crystal & case & method & remark & distance from Ti to its nearest atom [Å] \\
\hline
extra Ti atom in porous OSG (SiCOH) with CH3:Si = 2:3 & charge state +1, averaged over the lowest-energy site in each cell & r2SCAN & this method missed its lab check; the glass is a bond-switching model & 1.74 \\